First-principles data

Cs2H4AsP (Imm2) by r2SCAN meta-GGA → formation energy -0.36 eV/atom
PbGe₅SiC (Pmm2, no. 25) by r2SCAN meta-GGA → formation energy 0.37 eV/atom
BaTiRuAs2 (I-4m2) by DFT (PBEsol) → formation energy -0.87 eV/atom
Au₂Ni₄In₂BC (I4/mmm, no. 139) by SevenNet-l3i5 (machine-learned potential) → formation energy 0.14 eV/atom
Sr5S4Te (I4/m) by r2SCAN meta-GGA → formation energy -2.35 eV/atom
BaPt5 (P6/mmm) by r2SCAN meta-GGA → formation energy -0.56 eV/atom
LiAuP2 (C2/m) by optB88-vdW → formation energy -0.37 eV/atom
Hf₄SnPbAs₆ (I-42m, no. 121) by r2SCAN meta-GGA → formation energy -0.60 eV/atom
Sr3CaSe8 (P2) by SCAN (remark: doubtful: it includes the strain energy of another functional's geometry) → formation energy -1.51 eV/atom
Na₂HgSnS₄ (I-4, no. 82) by SevenNet-0 (machine-learned potential) → formation energy -0.66 eV/atom
Pt₃Pd₂ (P-3m1, no. 164) by RPA@r2SCAN → formation energy -0.02 eV/atom
CuGeAsS (R3m, no. 160) by r2SCAN meta-GGA → formation energy -0.28 eV/atom